Computed values

According to mBEEF, Li$_{3}$YSb$_{2}$ (space group P$\bar{3}$m1) has a mean atomic volume of 21 Å³ per atom.